Calculated properties

1. RbGeBr₃ [Pna2₁]: r2SCAN+rVV10 pressure coefficient of the band gap dE_g/dP -441 meV/GPa, theoretical band gap volume deformation potential 5.90 eV, theoretical direct-gap volume deformation potential aV 5.90 eV, bulk modulus B 13.4 GPa